DFT results

gamma-CuTi-type TiAg, substitutional Co on the Ag site, substitution level 1/16 by r²SCAN+rVV10 → D(E) averaged from about 0.4 eV below to about 0.4 eV above EF 0.528 states/eV per atom
rhombohedral Ba6PdAu2Ag in R3, #146, neutral vacant Au site (next to 1 Ag and 6 Ba), 30 atoms/cell by HISS → D(E) averaged from about 0.4 eV below to about 0.4 eV above EF 0.602 states/eV per atom
Sc3ZrCo8 in R3m, neutral Co vacancy (site 2 of 4), 36-atom cell by r2SCAN (remark: doubtful: the cells may be in different spin or electronic states, so their differences needn't come from the stated change) → D(E) averaged from about 0.4 eV below to about 0.4 eV above EF 1.219 states/eV per atom
monoclinic Tl3CdBi in P21/m, #11 by HSE06 → D(E) averaged from about 0.4 eV below to about 0.4 eV above EF 0.403 states/eV per atom
tetragonal Pt5CdP in P4/mmm, #123, neutral P-on-Pt antisite (11-fold site), 28 atoms/cell by r²SCAN+SOC → D(E) averaged from about 0.4 eV below to about 0.4 eV above EF 0.323 states/eV per atom
orthorhombic CuInHfO4 in Pmc21, #26, substitutional La on the Hf site, substitution level 1/4 by AM05 → D(E) averaged from about 0.4 eV below to about 0.4 eV above EF 0.190 states/eV per atom
monoclinic Y6AuAg5 in P2/m, #10, substitutional La on the Y site (14-fold site), substitution level 1/12 by HSE12 → D(E) averaged from about 0.4 eV below to about 0.4 eV above EF 0.518 states/eV per atom
Pt2Al in Pnma, Mn substituting for Pt (site 1 of 2), 1 in 16 by r2SCAN → D(E) averaged from about 0.4 eV below to about 0.4 eV above EF 0.318 states/eV per atom, spin polarisation in the vicinity of the Fermi level 0.68 %, net μ_spin per cell 4.492 μ_B, highest spin magnetic moment among all atomic sites 4.116 μ_B
Ir4Co3Ru2 in Imm2 by HSE06 → D(E) averaged from about 0.4 eV below to about 0.4 eV above EF 0.698 states/eV per atom
orthorhombic Sr4PtPd5P6 in Immm, #71 by r2SCAN → D(E) averaged from about 0.4 eV below to about 0.4 eV above EF 0.339 states/eV per atom
cubic YHfCo4 in F-43m, #216, substitutional Ca on the Y site, substitution level 1/4 by MS0 → D(E) averaged from about 0.4 eV below to about 0.4 eV above EF 0.628 states/eV per atom, spin polarisation in the vicinity of the Fermi level 2.15 %, net μ_spin per cell 13.44 μ_B, highest spin magnetic moment among all atomic sites 1.060 μ_B
CuAl2-type AgIn2 by r²SCAN+SOC → D(E) averaged from about 0.4 eV below to about 0.4 eV above EF 0.379 states/eV per atom
tetragonal CaAu4Al8Si in P4mm, #99, neutral Au-on-Al antisite (site 1 of 4), 28 atoms/cell by r²SCAN-L → D(E) averaged from about 0.4 eV below to about 0.4 eV above EF 0.287 states/eV per atom
tetragonal RuPt2 in I4/mmm, #139, neutral interstitial H atom, 27 atoms/cell by AM05 → D(E) averaged from about 0.4 eV below to about 0.4 eV above EF 1.325 states/eV per atom
tetragonal Ca3LaSn12 in P4/mmm, #123, neutral Sn-on-Ca antisite (site 2 of 2), 32 atoms/cell by AM05 → D(E) averaged from about 0.4 eV below to about 0.4 eV above EF 0.473 states/eV per atom
GeSiC in I-4m2 by r²SCAN+SOC → D(E) averaged from about 0.4 eV below to about 0.4 eV above EF 0.108 states/eV per atom
Zr3MoRu2Si3 in Cm by PBEsol → D(E) averaged from about 0.4 eV below to about 0.4 eV above EF 0.386 states/eV per atom
alpha-Ta2C in P-3m1, Lu substituting for Ta, 1 in 18 by HSE06 → D(E) averaged from about 0.4 eV below to about 0.4 eV above EF 0.214 states/eV per atom
TaW3Se8 in Imm2, Br substituting for Se (site 4 of 4), 1 in 16 by GFN1-xTB (tight binding) → D(E) averaged from about 0.4 eV below to about 0.4 eV above EF 0.358 states/eV per atom
rhombohedral SrNi4O8 in R-3m, #166 by PBEsol (remark: doubtful: the moment doesn't fit the electron count, so bands are partly filled on this k-mesh) → D(E) averaged from about 0.4 eV below to about 0.4 eV above EF 0.645 states/eV per atom, spin polarisation in the vicinity of the Fermi level 45.57 %, highest spin magnetic moment among all atomic sites 0.990 μ_B
La2Au3Al4Ge in C222, Ga substituting for Al (site 3 of 3), 1 in 12 by PBEsol → D(E) averaged from about 0.4 eV below to about 0.4 eV above EF 0.408 states/eV per atom
Zr4N5 in C2/m, neutral N vacancy (6-fold site), 27-atom cell by r2SCAN → D(E) averaged from about 0.4 eV below to about 0.4 eV above EF 0.270 states/eV per atom
rhombohedral W7Ni6 in R-3m, #166 by PBEsol → D(E) averaged from about 0.4 eV below to about 0.4 eV above EF 0.956 states/eV per atom, arithmetic mean of the Voigt and Reuss shear moduli 88.03 GPa, VRH Young's modulus 240.6 GPa, c11 417.0 GPa, c12 298.2 GPa, c13 198.6 GPa
tetragonal Pt5GaAs in P4/mmm, #123, substitutional Ge on the As site, substitution level 1/4 by r2SCAN → D(E) averaged from about 0.4 eV below to about 0.4 eV above EF 0.258 states/eV per atom